First-principles data

Calculations on the ligand transfer F* + SiHCl(CH3)2 → Cl* + SiHF(CH3)2, which hands Cl to a top Al atom (originally bonded to 5 F) on (11-20)-oriented α-AlF3 (lateral cell area of 1.39 nm²) with RPBE//r2SCAN+rVV10 (remark: not checked against measurements) yield an energy of adsorption before the reaction step (negative if bound) of -0.14 eV and an energy of reaction from the isolated reactants to the adsorbed products, without desorption of 0.22 eV.
Calculations on an ordered monolayer of the carboxylic acid C5H10O2 (R-COOH → RCOO* + ½ H2, R = butyl) on bare Cu(110) (4.46 molecules per nm², 2 per cell) with r2SCAN+rVV10 on rev-vdW-DF2 geometries (remark: this kind of calculation missed its lab check; such changes were mostly too negative; a thicker slab binds a little more weakly) yield a change in work function after coating (Δφ) of -0.30 eV.
Calculations on O_i near the SiO2/Si0.75Ge0.25(110) interface, Si0.75Ge0.25 strained to Si (1.8 Å inside the Si0.75Ge0.25 from interface no. 1, bonded to 2 Si for the 0 charge state, to 2 Si for the -2 charge state) with DFT-HSE06 (remark: one site in one model) yield a net magnetic moment (spin only) in charge state -1 of 1 μB, a closest-neighbor bond length of the O atom, to Si, charge state -1 of 1.607 Å, an atomic charge of O in the intrinsic atomic orbital basis, charge state -1 of -0.93 e and a Hirshfeld spin population of the most spin-polarized atom, Si, charge state -1 of 0.48 μB.
Calculations on the band of the O-H stretch of hydrogen-bonded OH bonded to Si (the 3rd highest in wavenumber of 4 such; one mode per cell) at the reacting site before the step Si-O-H* + HfCl4 → Si-O-HfCl3* + HCl (earlier: SiCl4 binds at O-H and loses Cl as HCl, then H2O replaces the grafted group's Cl with OH, releasing HCl (three times)) on α-cristobalite SiO2(101) slab bearing 4.9 single silanols (≡Si-OH) per square nanometer of surface (lateral cell size 1.6 nm²) with r2SCAN+rVV10 (remark: not checked against measurements) yield a surface-normal component of the infrared intensity per cell of 83 km/mol.
Calculations on Be_C–As_C in carbon in Fd-3m (charge 0, spin 1/2, about C3v symmetry, nucleus: As with 3 C at 1.80 Å and 1 Be at 1.89 Å, part of the defect and with the most spin) with DFT-HSE06 yield an arsenic-75 quadrupolar coupling constant C_Q of -73.4 MHz, an electric field gradient asymmetry parameter of 0.00, a Voronoi spin population of the atom of 0.230 electrons, a PAW-sphere s spin population of the atom of 0.067 electrons, a spin-up minus spin-down p occupation in the atom's PAW sphere of 0.173 electrons and a d-orbital spin population in the atom's PAW sphere of -0.003 electrons.
With r2SCAN+rVV10, we obtain for the reaction Ga(CH3)3(g) + NH2* → NH(Ga(CH3)2)* + CH4(g) (exchange with a surface group; the two bonds swap partners) at a surface Ga atom on otherwise clean (10-10)-oriented GaN surface (H* on an N next to the site, 1.32 nm² cell) a length of the newly formed Ga-N bond in the product of 1.92 Å.
With PBE0-D3(BJ)//ωB97X-D3(BJ), we obtain for the gas-phase ligand exchange Ni(acac)2 + SiH3N(CH3)2 → Ni(N(CH3)2)(acac) + SiH3OC(CH3)(CHC(CH3)(O)) (acac: acetylacetonate) (remark: not checked against measurements; a ground state's spin is unsure) a ΔH_rxn at 298 K of 117.0 kJ/mol.
With r2SCAN on HSE06 geometries, we obtain for the point defect Cd_In in bixbyite diindium trioxide in Ia-3 (charge +1, spin 1, on the In site with 6 O at a mean 2.19 Å, about C2 symmetry, nucleus: In with 6 O at 2.12 to 2.29 Å, 2.29 Å from the atom with the most spin, mean of 2 alike) (remark: a lower, rearranged state exists; the isotropic part lacks core polarization) a ¹¹⁵In isotropic hyperfine constant of -35.6 MHz and an axial hyperfine parameter b for indium-115 (with A∥ = a + 2b) of -0.73 MHz.
With DFT-r2SCAN, we obtain for interstitial In near the a-Al2O3/a-InGa3Zn2O8 interface (1.0 Å into the amorphous Al2O3 from interface 1, bonded to 4 O at charge +3, Fermi level at the VBM of amorphous InGa3Zn2O8, against tetragonal In) (remark: one site in one model; includes a wider rearrangement of the stack; the defect moves or rebonds away from this site; not converged with the cell's size; an unsure charge correction; not checked against measurements) a ΔH_f (q = +3) of -7.57 eV.
Calculations on the point defect Mo_Al in alpha-aluminum(III) oxide (charge +1, spin 1, about C1 symmetry, nucleus: Mo with 6 O at 1.94 to 2.05 Å, part of the defect and with the most spin) with r2SCAN on HSE06 geometries (remark: not checked against measurements) yield a molybdenum-95 NQCC of -8.57 MHz.
Calculations on rock salt Al0.75Sc0.25N with C on 2.08% of the anion sites and O on 2.08% of the anion sites (0 GPa, Al36Sc12CN46O quasirandom supercell, single configuration) with r2SCAN+rVV10 yield an effective coordination number of carbon of 5.8, a mean C bond length of 2.088 Å, an effective coordination number of oxygen of 4.9 and a mean O bond length of 2.098 Å.
Calculations on a Ga atom (bonded to 4 O; 3.60 Å from the defect) at interstitial H (charge +1; as a hydroxyl; nearest metals Ga at 2.4 Å, Zn at 2.4 Å, Ga at 3.0 Å, Zn at 3.1 Å and Zn at 3.5 Å) in amorphous gallium zinc oxide with an atomic Ga:Zn ratio of 1:1 with HSE06 on r2SCAN geometries (remark: such values missed their lab check; a learned potential made the glass) yield a gallium-71 quadrupolar coupling C_Q of -13.9 MHz.
Calculations on an intermediate local minimum on the potential energy surface for the gas-phase addition CrO2Cl2 + NH3 → Cr(NH2O)(OH)Cl2 (singlet, whose only reacting bonds are the old H-N and the new N-O) with ωB97X-D3(BJ) (remark: spin-contaminated) yield an entropy difference ΔS vs. free reactants (298 K, 1 bar) of -128.9 J/(mol K), a length of the additional Cl-H bond between the two reactants of 2.05 Å, a Mayer bond order of the extra chlorine–hydrogen bond connecting the two reactant fragments of 0.20 and a Hirshfeld group charge Q of the atoms originating from the first reactant of -0.57 e.
Calculations on the reaction 5 Ti(CH3)2Cp2(g) + 13 SiH3N(CH3)2(g) → Ti5Si3(s) + 10 cyclo[CH(SiH3)CHCHCHCH](g) + 13 CH3NCH2(g) + 5 C2H4(g) + 16 H2(g) with optB88-vdW//rev-vdW-DF2 (remark: this method missed its lab check, putting depositions too far uphill) yield a ZPE-uncorrected reaction energy (electronic energies only) of 27.67 eV, a ΔG_rxn (200 °C, each gas at 1 bar) of 6.79 eV, a ΔG_rxn (300 °C, each gas at 1 bar) of 3.19 eV and a ΔG_rxn (400 °C, each gas at 1 bar) of -0.43 eV.
Calculations on the dissociation of Si3H8* into SiH3SiHSiH3* and H* on the Si-terminated C54 TiSi2(111) surface precovered with 5.9 I atoms/nm² (simulation cell of 1.36 nm² in the surface plane) with harmonic transition-state theory on r2SCAN+rVV10//rev-vdW-DF2 (remark: the same calculation in rev-vdW-DF2 missed its lab check on clean surfaces' barriers; the surface itself rearranges; the layer rearranges into a higher form than its reference, and a lower one may exist; the layer has a lower arrangement that the search missed) yield a log10 of the reverse rate constant in s⁻¹ at 300 °C, per site at unit coverages of 3.9.
Calculations on an O atom (bonded to 3 Ga; 3.65 Å from the defect) at interstitial H (charge +1; as a hydroxyl; nearest metals Zn at 2.5 Å, Ga at 2.5 Å, Ga at 2.6 Å, Zn at 2.6 Å and Ga at 2.7 Å) in amorphous phase of In-Ga-Zn-O with 1:4:1 cation stoichiometry with HSE06 on r2SCAN geometries (remark: such values missed their lab check; a learned potential made the glass) yield a ¹⁷O quadrupole coupling constant (C_Q) of 4.98 MHz.
Calculations on the aqueous-phase complexation reaction Hf(OH)4(H2O)2 + C6H13NO4 ⇌ Hf(C6H10NO4)(OH)(H2O)2 + 3 H2O (ligand, in any protonation state: bicinate) with PBE0-D3(BJ)/SMD//B3LYP-D4 with 12 explicit outer waters (remark: not checked against measurements, and ωB97M-V/SMD's mean absolute error on binding constants is 2.5 log units) yield a log K at 25 °C of 8.4.
Calculations on F_O–Al_Ge in α-quartz germanium(IV) oxide (most favourable atomic arrangement for each defect charge) with DFT-HSE06 (remark: not checked against measurements) yield a formation energy relative to the unstrained crystal at -1.5% hydrostatic volume strain, defect charge 0 of 17 meV, a formation energy relative to the unstrained crystal at +1.5% hydrostatic volume strain, defect charge 0 of -19 meV, an E_form(ε_biax = -2%) − E_form(ε_biax = 0), (001) plane, q = 0 of 33 meV, an E_form(ε_biax = +2%) − E_form(ε_biax = 0), (001) plane, q = 0 of -43 meV, a ΔE_form (-1% strain, uniaxial stress ∥ [100], q = 0, most stable orientation) of -3 meV and a ΔE_form (+1% strain, uniaxial stress ∥ [100], q = 0, most stable orientation) of -19 meV.
Calculations on a C atom (in C11H18OTi; bonded to 3 H and C; one of 5 alike) of the adsorbed product of the step O-H* + O-Ti(C5Me5)(OMe)2* → (O)2Ti(C5Me5)(OMe)* + MeOH (earlier: Ti(C5Me5)(OMe)3 binds at O-H and loses OMe as MeOH) on hydroxylated (001) surface of anatase TiO2 with 4.7 terminal OH groups per nm² (adsorbed at a surface density of 0.78 × 10¹⁴ per cm²) with r2SCAN+rVV10 (remark: the real surface's full reconstruction is left out; the product may have lower forms) yield a r(C-H) of 1.09 Å, a bond distance R(C–C) of 1.49 Å and a perpendicular height above the outermost heavy atom of the adsorbate-free substrate of 2.7 Å.
With HSE06-D3(BJ)//r2SCAN+rVV10, we obtain for the etch step (*Ge)(*GeH)2Ge• + SF4(g) → (*Ge)(*GeH)2GeF + SF3(g) (the dangling bond taking F from SF4) on Ge(110) surface with each topmost Ge atom bonded to one H atom (periodic slab with a lateral area of 1.36 nm²) (remark: its k-points omit Γ, so the gap may be too wide) a computed energy gap E_g of the thin slab with its surface states prior to the reaction of 1.14 eV, a vacuum-referenced highest occupied eigenvalue of the slab prior to the step of -5.04 eV, a position of the slab's lowest empty level prior to reaction, with the vacuum level set to zero of -3.90 eV and a computed thin-slab band gap including surface states at the transition state of 1.22 eV.
Calculations on a Zn atom (with a share of the trapped electrons; neighbours O at 1.94, 2.07 and 2.16 Å; nearest metal Zn at 2.45 Å; 4.13 Å from the defect) at interstitial H (charge -1; as a hydroxyl; nearest metals Zn at 2.5 Å, Zn at 2.6 Å, Zn at 2.7 Å, Zn at 2.8 Å and Zn at 2.9 Å) in amorphous gallium zinc oxide with an atomic Ga:Zn ratio of 1:5 with HSE06 ΔSCF on r2SCAN geometries (remark: not checked against measurements; a learned potential made the glass; metals trap two of the electrons, and in HSE06 such forms are almost never as stable as charge +1; includes a lasting rearrangement of the glass; without the cell's charged background, about 0.2 eV higher per unit of positive charge) yield a XPS chemical shift ΔE_b of the Zn 2p level relative to its mean in the defect-free film of 0.05 eV.
With r2SCAN+rVV10//rev-vdW-DF2, we obtain for the reaction Ni(CH2CHCH2)(Cp)* → Ni(CH2CHCH)(Cp)* + H* on Ni-terminated δ-Ni2Si(100) (axes b < a < c) precovered with 1.9 CH2CHCH2 per nm² (1.05 nm² cell) (remark: the same calculation in rev-vdW-DF2 missed its lab check on clean surfaces' barriers; the layer rearranges into a higher form than its reference, and a lower one may exist; it binds differently on the clean surface) a change in transition-state energy from the clean surface, with both energies relative to the gas of 1.59 eV.
With binary-encounter-Bethe (BEB) theory on G0W0 levels//ωB97X-D3(BJ), we obtain for gaseous Si(OMe)3(OiPr) (name: isopropoxytrimethoxysilane) (remark: not checked against measurements) a total electron ionization cross section at 12 eV of 0.383 Å², a total electron ionization cross section at 15 eV of 2.50 Å², a total electron ionization cross section at 20 eV of 8.13 Å², a total electron ionization cross section at 30 eV of 17.0 Å², a total electron ionization cross section at 50 eV of 24.9 Å² and a total electron ionization cross section at 70 eV of 27.0 Å².
Calculations on the point defect Ag_Hf in hafnium(IV) carbide in Fm-3m (element-rich limits at μ_i = μ_i(pure element) or where a vacancy formation energy reaches zero, other compounds neglected) with PBEsol on r2SCAN geometries (remark: not checked against measurements) yield a solution energy of Ag under Hf-rich conditions, relative to bulk Ag of 6.72 eV and a solution energy of Ag under C-rich conditions, relative to bulk Ag of 5.51 eV.